Computed values

Formula & Space group & System & Method & E$_g$ (HSE06) of the input bands [eV] \\
\hline
Ge1 I2 Sc2 & #166 & temperature: 900, bands: hse06, carriers: holes, doping: 19 & r2SCAN's bands fitted to HSE06's (without spin-orbit coupling) & 0.41 \\
ordered CuGaSe$_{0.5}$S$_{1.5}$ & #5 & temperature: 900, bands: hse06, carriers: holes, doping: 19 & r2SCAN's bands fitted to HSE06's (without spin-orbit coupling) & 1.94 \\
W2SbAs3O12 & Pm & temperature: 900, bands: hse06, carriers: electrons, doping: 19 & r2SCAN's bands fitted to HSE06's (without spin-orbit coupling) & 3.36 \\
ordered Mg$_2$Ge$_{0.5}$Si$_{0.5}$ & #166 & temperature: 300, bands: hse06, carriers: holes, doping: 19 & r2SCAN's bands fitted to HSE06's (without spin-orbit coupling) & 0.52 \\